When Ca2SO (P4/mmm) is calculated with r²SCAN+D3(BJ) (remark: doubtful: it includes the strain energy of another functional's geometry), the energy of mixing ΔE_mix (reference states: CaS and CaO, both in space group Fm-3m) is 301.7 meV atom⁻¹.